[r²SCAN] monoclinic BaPt2Si2 (No. 15): shortest Pt–Si bond length = 2.35 Å, shortest Ba–Si bond length = 3.34 Å
[r²SCAN] monoclinic Nb2Rh2SnGe (No. 6): shortest Nb–Rh bond length = 2.53 Å, shortest Rh–Ge bond length = 2.57 Å, shortest Rh–Sn bond length = 2.63 Å